DFT results

Within RPBE, Ca$_2$Fe$_9$Al$_8$(10-11) surface in R-3m (remark: on (10−11), next to Ca and Fe) is found to have a final-state energy E$_{FS}$ for N$_2$ dissociation (adjacent fragments, RPBE) of -1.24 eV.
Within RPBE, NbCoSi(101) surface in Pnma (remark: on (101), next to Co, Nb and Si) is found to have a final-state energy E$_{FS}$ for N$_2$ dissociation (adjacent fragments, RPBE) of -1.02 eV.